{"compound": "Cd7S5Se2", "space_group": "I-4m2", "system": "neutral missing Cd atom (site 1 of 4), 28 atoms per supercell", "method": "r²SCAN", "total magnetic moment per cell [μ_B]": 1.964, "maximum atom-resolved spin moment [μ_B]": 0.330}
{"compound": "SnPbK2As2", "space_group": "P3m1", "system": "neutral antisite As on the Sn sublattice, 24 atoms per supercell", "method": "LDA", "remark": "doubtful", "total magnetic moment per cell [μ_B]": 0.079, "maximum atom-resolved spin moment [μ_B]": 0.025}
{"compound": "tungsten dinitride (WN2)", "space_group": "Fd-3m", "system": "vanadium substituting for W, 25% V doping", "method": "r²SCAN+D3(BJ)-ATM", "remark": "doubtful", "total magnetic moment per cell [μ_B]": 0.004, "maximum atom-resolved spin moment [μ_B]": 0.001}
{"compound": "TaSrNO2", "space_group": "Pm", "system": "neutral missing Ta atom (next to 3 N and 3 O), 30 atoms per supercell", "method": "BLYP", "total magnetic moment per cell [μ_B]": 1, "maximum atom-resolved spin moment [μ_B]": 0.347}